| Compound | Case | Theory | Remark | Position of the -1/-2 charge transition level relative to the valence-band maximum of 4H-SiC [eV] | E_CBM − ε(-1/-2) in 4H-SiC [eV] | Fermi level above the amorphous SiO2 VBM at which charge states -1 and -2 have equal formation energy [eV] | E_CBM(a-SiO2) − ε(-1/-2) [eV] |
|---|---|---|---|---|---|---|---|
| La_Si defect near the polar-face SiO2/4H-SiC interface | in 4H-SiC, 0.9 Å from C-face SiO2/4H-SiC(000-1) interface 2, site coordinated by 4 C | HSE06 | one site in one model; one charge is only metastable; includes a wider rearrangement of the stack; not converged with the cell's size | 3.57 | -0.43 | 5.92 | 1.55 |